First-principles data

Crystal & Symmetry & Method & Remark & Energy of mixing from Al2B2PAs3 and Al2B2PSb3 in the Cm structure [meV/atom] \\
\hline
Al$_{2}$As$_{2}$B$_{2}$PSb & #1 & vdW-DF2 & doubtful: it includes the strain energy of another functional's geometry & 56.71 \\